Simulation summary

compound  symmetry  case  theory  remark  result
tungstenite (tungsten disulphide)  P6_3/mmc, no. 194  zinc atom occupying a tungsten lattice site (Zn_W), growth conditions most conducive to defect formation  r2SCAN+rVV10 with HSE06 band edges  further charges may be stable  formation energy with Fermi level at valence band top (charge +2) 5.07 eV; formation energy with Fermi level at valence band top (charge +1) 4.65 eV; formation energy with Fermi level at valence band top (charge 0) 4.31 eV; formation energy with Fermi level at valence band top (charge -1) 4.63 eV; formation energy with Fermi level at valence band top (charge -2) 5.69 eV
Cr5Se8  C2/m, no. 12  -  r²SCAN  -  magnetisation 0.61 T; spin polarisation at Fermi level 87 %
Mg2InSbN4  Pmn2_1, no. 31  antimony vacancy (V_Sb)  r2SCAN with HSE06 band edges  further charges may be stable  emission width at 300 K (electron capture at charge +3) 0.48 eV
Ba4SrGa5Sn(10-11) surface  P-6m2, no. 187  top layer BaGa, then BaSr and, on the other side, top layer BaGa, then Ba  r²SCAN  -  mean surface energy 0.62 J/m²; mean tensile surface stress averaged over directions 0.5 N/m